At the r²SCAN level, the (011) face of MnP-type nickel monosilicide (remark: on (011), with the saddle 0.33 eV below the gas) shows a barrier to splitting gaseous H2S in r2SCAN of 0.00 eV.
At the r²SCAN level, the (0001) surface of CoNi2 [P-3m1] (remark: on (0001), with the saddle 0.41 eV below the gas) shows a barrier to splitting gaseous H2S in r2SCAN of 0.00 eV.